Simulation summary

Crystal; System; Theory; Remark; Result
monoclinic gallium sesquioxide; substitutional potassium on the gallium site, charge -1, spin 1/2, on the Ga site with 6 O at a mean 2.00 Å, about C1 symmetry, nucleus: Ga with 6 O at 1.93 to 2.08 Å, 3.26 Å from the atom with the most spin; DD-PBE0 on HSE06 geometries; this charge is never the stable one; "⁶⁹Ga quadrupole coupling constant 9.88 MHz; spin density integrated over the atom's Voronoi cell -0.001 electrons"
aqueous conversion of [Mn(H3SiO4)(OH)(H2O)4] (octahedral, sextet, ligand bound by 1 O, protonated at O ×3) to [Mn(H3SiO4)(OH)(H2O)2] (tetrahedral, sextet, ligand bound by 1 O, protonated at O ×3); "balanced by liquid water; ligand, in any protonation state: silicate"; ωB97M-V/SMD//B3LYP-D4 with no outer waters; not checked against measurements; standard Gibbs free energy change at 25 °C 13.8 kJ mol⁻¹
bare CoSi2(111), ending in a Si-Co-Si trilayer; "Br atom (in Br3Ti; bonded to Ti) of reacted TiBr4 (split into Br3Ti (on Co and Si) and Br (on Co and Si)), coverage 0.91 per nm²"; PBEsol ΔSCF on r2SCAN+rVV10 geometries; "its lab check passed, but had no case like this; other products may be lower"; E_B(Br 3d5/2) (E_F = 0, calibrated to one experimental line) 68.19 eV
InGaZnO4 (amorphous, surface OH: 6.9 nm⁻²); "band of the bend of OH bonded to two Zn (the lower in wavenumber of 2 such; one mode per cell) at the reacting site before the step O-AlCl2* + H2O → O-AlCl(OH)* + HCl (earlier: AlCl3 monomer binds at O-H and loses Cl as HCl), cell covering 1.2 square nanometres"; rev-vdW-DF2; "not checked against measurements; one small patch, and a learned potential made the glass"; IR intensity per cell from the dynamic dipole normal to the surface 0.4 km/mol